Calculated properties

Task: estimate the HSE06-D3(BJ)//r²SCAN+rVV10 with a ωB97M-V cluster correction result for the etch step (*O)3SiF + H2O(g) + H2O(g) → (*O)2SiF(OH) + *OH + H2O(g) (H2O breaking the Si-O back bond, with a second H2O as the proton's relay) on α-cristobalite SiO2(101) with 4.9 single silanols per nm² (1.63 nm² cell) (remark: not checked against measurements).
Answer: E(slab with both reactants co-adsorbed) − E(slab) − ΣE(isolated molecules) -1.13 eV, overall reaction energy (isolated reactants to isolated products) 0.37 eV and E(adsorbed products) − E(separated reactants) -0.07 eV

Task: estimate the rev-vdW-DF2//r²SCAN+rVV10 result for the etch step (*Si)(*SiH)2SiH + HF(g) + H2O(g) → (*SiH)2SiHF + *SiH + H2O(g) (HF breaking the Si-Si back bond, with H2O as the proton's relay) on H-Si(110) surface with each top Si atom singly terminated (in-plane cell area of 1.25 nm²) (remark: not checked against measurements).
Answer: E(slab with both reactants co-adsorbed) − E(slab) − ΣE(isolated molecules) -0.66 eV, overall reaction energy (isolated reactants to isolated products) -0.58 eV, ΔE_rxn (separated reactants → separated products, best site found) -0.64 eV, E(adsorbed products) − E(separated reactants) -0.79 eV and desorption energy of the gas-phase product 0.21 eV

Q: What does RPBE//r²SCAN+rVV10 give for the etch step (*N)3SiF + HF(g) + NH3(g) → (*N)2SiF2 + *NH + NH3(g) (HF breaking the Si-N back bond, with NH3 as the proton's relay) on amorphous Si₃N₄ functionalized with NH₂ (4.3/nm²) and NH (4.3/nm²) (1.16 nm² slab cell, reaction at the Si with starting bonds of 1.61 Å to F and 1.74, 1.74 and 1.75 Å to N, of which the 1.74 Å one is cleaved) (remark: not checked against measurements; one patch of a glass that a learned potential made; one site of one small amorphous model; the surface is metastable, as it has a lower form)?
A: The E(slab with both reactants co-adsorbed) − E(slab) − ΣE(isolated molecules) is -0.61 eV.